Compound & Space group & System & Method & Result & experiment \\
\hline
BiNaS$_{2}$ & R$\bar{3}$m, #166 & neutral S interstitial (S$_{\mathrm{i}}$), 28-atom cell, μ$_{i}$ = μ$_{i}$(pure element) & DFT (PBEsol) & formation energy 1.3 eV & - \\
ordered Hf$_{0.5}$Ti$_{0.5}$O$_{2}$ & P2$_{1}$/m, #11 & - & LDA+U & calculated band gap 3.8 eV & Hf0.5Ti0.5O2 (orthorhombic, Pbcn): optical gap 3.42 eV (film, annealed, indirect allowed transition, XPS Hf:Ti 0.38:0.62, optical absorption) \\